amorphous (ZrO2)0.9(GeO2)0.05(TeO2)0.05 was studied in r2SCAN+rVV10 (remark: a learned potential made the glass; this method failed its lab check; its conductivities tend to be low), where its 100 K thermal conductivity by the Allen-Feldman (AF) method equals 0.482 W/(m K), its 150 K thermal conductivity by the Allen-Feldman (AF) method equals 0.688 W/(m K), its 200 K thermal conductivity by the Allen-Feldman (AF) method equals 0.834 W/(m K), its 250 K thermal conductivity by the Allen-Feldman (AF) method equals 0.936 W/(m K), its 400 K thermal conductivity by the Allen-Feldman (AF) method equals 1.09 W/(m K) and its 500 K thermal conductivity by the Allen-Feldman (AF) method equals 1.14 W/(m K).
amorphous (SiO2)0.567(MgO)0.299(K2O)0.07(ZnO)0.064 was studied in r2SCAN with HSE06's shift (remark: a learned potential made the glass), where its calculated E_Tauc equals 5.409 eV and its refractive index n at λ = 633 nm equals 1.541.
amorphous C43B38Si19 at 2.527 g/cm³ was studied in r2SCAN+rVV10 (remark: a learned potential made the glass), where its average B Born effective charge Z* equals 1.40 e, its average C Born effective charge Z* equals -2.43 e and its average Si Born effective charge Z* equals 2.64 e.
Within r2SCAN+rVV10, amorphous Ge29Si24Te31Se16 (at.%) (remark: a learned potential made the glass) is found to have a constant-volume specific heat (harmonic approximation, 500 K) of 0.302 J/g·K and a constant-volume specific heat (harmonic approximation, 600 K) of 0.305 J/g·K.
amorphous Co76Cr12P12 (at.%) was studied in DFT-r2SCAN (remark: a learned potential made the glass), where its constant-volume specific heat (harmonic approximation, 100 K) equals 0.239 J/g·K, its constant-volume specific heat (harmonic approximation, 150 K) equals 0.327 J/g·K, its constant-volume specific heat (harmonic approximation, 200 K) equals 0.373 J/g·K, its constant-volume specific heat (harmonic approximation, 250 K) equals 0.399 J/g·K, its constant-volume specific heat (harmonic approximation, 300 K) equals 0.415 J/g·K and its constant-volume specific heat (harmonic approximation, 400 K) equals 0.432 J/g·K.
amorphous Sn13Se87 (at.%) was studied in r2SCAN with HSE06's shift (remark: a learned potential made the glass; this method failed a lab check: Tauc gap, between like materials), where its calculated E_Tauc equals 1.422 eV.
amorphous (Bi2O3)0.333(TiO2)0.667 was studied in r2SCAN+rVV10 (remark: a learned potential made the glass), where its high-frequency relative permittivity (ε_∞) equals 5.51 and its static dielectric constant ε_0 equals 35.2.
amorphous La0.61Al0.29Ba0.1O0.866N0.389 was studied in r2SCAN+rVV10 (remark: a learned potential made the glass), where its average Al Born effective charge Z* equals 2.45 e, its average Ba Born effective charge Z* equals 2.74 e, its average La Born effective charge Z* equals 3.95 e, its average N Born effective charge Z* equals -3.03 e and its average O Born effective charge Z* equals -2.56 e.
amorphous Ta78Ti17Si5 oxide was studied in DFT-r2SCAN (remark: a learned potential made the glass), where its static dielectric constant ε_0 equals 18.932.
Within DFT-HSE06, amorphous Mg55Si38Ti7 oxide (remark: a learned potential made the glass) is found to have a calculated gap with tail states of 4.799 eV.
Within r2SCAN+rVV10, amorphous Si0.74Y0.15Ca0.11O0.761N0.703 (remark: a learned potential made the glass) is found to have a constant-volume specific heat (harmonic approximation, 100 K) of 0.211 J/g·K, a constant-volume specific heat (harmonic approximation, 150 K) of 0.343 J/g·K, a constant-volume specific heat (harmonic approximation, 200 K) of 0.456 J/g·K, a constant-volume specific heat (harmonic approximation, 250 K) of 0.550 J/g·K, a constant-volume specific heat (harmonic approximation, 300 K) of 0.628 J/g·K and a constant-volume specific heat (harmonic approximation, 400 K) of 0.743 J/g·K.
amorphous Ge35Si26Se39 was studied in r2SCAN+rVV10 (remark: a learned potential made the glass; this method failed its lab check; its conductivities tend to be low), where its 100 K thermal conductivity by the Allen-Feldman (AF) method equals 0.190 W/(m K), its 150 K thermal conductivity by the Allen-Feldman (AF) method equals 0.208 W/(m K), its 200 K thermal conductivity by the Allen-Feldman (AF) method equals 0.216 W/(m K), its 250 K thermal conductivity by the Allen-Feldman (AF) method equals 0.221 W/(m K), its 400 K thermal conductivity by the Allen-Feldman (AF) method equals 0.226 W/(m K) and its 500 K thermal conductivity by the Allen-Feldman (AF) method equals 0.227 W/(m K).
Within r2SCAN+rVV10, amorphous As11Te50Se39 (at.%) (remark: a learned potential made the glass; this method failed its lab check; its conductivities tend to be low) is found to have a harmonic Allen-Feldman heat conductivity at 300 K of 0.139 W/(m K) and a thermal diffusivity (300 K) of 0.113 mm²/s.
Within r2SCAN+rVV10, amorphous Si10As5Te50S35 (remark: a learned potential made the glass; the alloy has partly unmixed; this method failed its lab check; its conductivities tend to be low) is found to have a harmonic Allen-Feldman heat conductivity at 300 K of 0.137 W/(m K) and a thermal diffusivity (300 K) of 0.115 mm²/s.
Within r2SCAN+rVV10, amorphous (Al2O3)0.379(HfO2)0.483(SiO2)0.138 (remark: a learned potential made the glass) is found to have a constant-volume specific heat (harmonic approximation, 100 K) of 0.146 J/g·K, a constant-volume specific heat (harmonic approximation, 150 K) of 0.238 J/g·K, a constant-volume specific heat (harmonic approximation, 200 K) of 0.317 J/g·K, a constant-volume specific heat (harmonic approximation, 250 K) of 0.380 J/g·K, a constant-volume specific heat (harmonic approximation, 300 K) of 0.429 J/g·K and a constant-volume specific heat (harmonic approximation, 400 K) of 0.495 J/g·K.
Ca on Si's site in amorphous Si3N4 (mean over sites) was studied in DFT-r2SCAN (remark: the same calculation in HSE06 failed its lab check in oxides; a learned potential made the glass), where its ε(0/−) − E_v equals 0.73 eV, its ε(−/2−) − E_v equals 0.77 eV and its ε(0/2−) − E_v equals 0.75 eV.